compound; space group; functional; mixing energy relative to Sr3SSe2 and Ca3SSe2 in the Immm structure [meV per atom]
SrCa2SSe2; Immm; PET-OMat-S (machine-learned potential); 12.86